ordered Ga0.875Al0.125As [F-43m], yttrium substitutional on gallium, an ordered alloy, on the 24g site with 4 As neighbours at a mean 2.46 Å
functional: r2SCAN meta-GGA
distance between Y and its nearest neighbor As in the 0 charge state: 2.71 Å
magnitude of the Y displacement from its lattice site for defect charge 0: 0.14 Å